Bi and Ru on each other's sites in Bi3Ru3O11 in Pn-3 (charge: 0) was studied in r2SCAN, where its close anti-site pair energy equals 3.20 eV. O on F's site in RhSF in P3m1 was studied in HSE06, where its acceptor level (-/0) above E_v equals 0.76 eV and its acceptor level (-/0) below E_c equals 1.29 eV.